Simulation summary

Crystal; Space group; System; Method; Result
MoAl2; Cmmm; -; HSE12s; atomic volume 15 Å³ per atom
tetragonal LaRhGa3; I4mm, No. 107; -; HSE06; ΔH_f -0.8 eV atom⁻¹
hexagonal SnZnSe2; P6_3mc, No. 186; -; sX-LDA; computed bandgap 0.8 eV
trigonal Al2BP2As; P3m1, No. 156; (10-10) plane strained biaxially by -1%; PBEsol; atomic volume 18 Å³ per atom